Simulation summary

| Formula | Space group | Method | Remark | Alloy formation enthalpy from the P-1 parent compounds Zr2SSe3 and Ge2SSe3 [meV/atom] |
|---|---|---|---|---|
| ZrGeSSe3 | No. 1 | r2SCAN+D3(BJ) | doubtful: it includes the strain energy of another functional's geometry | 60.19 |
| ZrGe3S2Se6 | No. 1 | r2SCAN+D3(BJ) | doubtful: it includes the strain energy of another functional's geometry | 65.66 |